Simulation summary

## EuNdC12 (Fm-3m)
PBE+U results
formation energy: 2.02 eV atom⁻¹

## Nb2ReS6, 2D sheet
rSCAN results
remark: doubtful: it includes the strain energy of another functional's geometry
formation energy: -1.09 eV atom⁻¹

## orthorhombic niobium tin oxide NbSnO<sub>4</sub> (Cmmm)
PBEsol results
formation energy: -2.19 eV atom⁻¹

## orthorhombic potassium scandium zirconium oxide KScZr<sub>2</sub>O<sub>6</sub> (Amm2)
r2SCAN results
formation energy: -3.35 eV atom⁻¹

## monoclinic WMo<sub>3</sub>SeTe<sub>7</sub> (Pm)
LDA results
remark: doubtful: it includes the strain energy of another functional's geometry
formation energy: -0.26 eV atom⁻¹

## orthorhombic HfZrSi<sub>2</sub>O<sub>8</sub> (C222)
r2SCAN results
formation energy: -3.17 eV atom⁻¹

## orthorhombic VW<sub>3</sub>Ge<sub>4</sub>Si<sub>4</sub> (Imm2)
MACE-MPA-0 (machine-learned potential) results
formation energy: -0.19 eV atom⁻¹

## cubic Si<sub>3</sub>C<sub>5</sub> (P-43m)
PBE results
formation energy: 0.14 eV atom⁻¹

## cubic strontium lead tin oxide Sr<sub>2</sub>PbSnO<sub>6</sub> (Fm-3m)
LDA results
formation energy: -2.29 eV atom⁻¹

## hexagonal niobium titanium nitride NbTiN<sub>2</sub> (P-6)
LDA results
remark: doubtful: it includes the strain energy of another functional's geometry
formation energy: -1.87 eV atom⁻¹

## TaMoN2 (P3m1)
WC results
remark: doubtful: it includes the strain energy of another functional's geometry
formation energy: -1.09 eV atom⁻¹

## trigonal yttrium gallium aluminum arsenide Y<sub>4</sub>GaAlAs<sub>6</sub> (P3m1)
MACE-MPA-0 (machine-learned potential) results
formation energy: -0.75 eV atom⁻¹

## trigonal ordered Zr<sub>0.5</sub>Ti<sub>0.5</sub>N (P3m1)
LDA results
formation energy: -2.14 eV atom⁻¹

## Pb2ZrTiO6 (P4/mmm), started as Pmmm
LAK results
formation energy: -2.71 eV atom⁻¹

## trigonal GeZn<sub>5</sub>O<sub>6</sub> (P3m1)
PBE results
formation energy: -1.29 eV atom⁻¹

## rhombohedral ordered GaTe<sub>0.5</sub>S<sub>0.5</sub> (R-3m)
LDA results
formation energy: -0.36 eV atom⁻¹